3-atom antimony nucleus on clean WC(0001) (W-terminated), lowest-energy flat-lying configuration | r²SCAN+rVV10 | minimum intra-cluster Sb-Sb bond length: 3.50 Å | shortest distance to a surface W atom: 2.73 Å | net Bader charge of the cluster: -0.86 e | net spin magnetization of the cluster by Hirshfeld partitioning: 0.0 Bohr magnetons | cluster/support interaction energy with the isolated cluster kept at its adsorbed geometry (positive for attraction): 12.30 eV
a 3-atom Sb cluster on bare TaC(100), lowest flat-lying form | r²SCAN+rVV10 | minimum intra-cluster Sb-Sb bond length: 3.47 Å | shortest distance to a surface C atom: 2.16 Å | net Bader charge of the cluster: -0.01 e | net spin magnetization of the cluster by Hirshfeld partitioning: 0.0 Bohr magnetons | cluster/support interaction energy with the isolated cluster kept at its adsorbed geometry (positive for attraction): 7.70 eV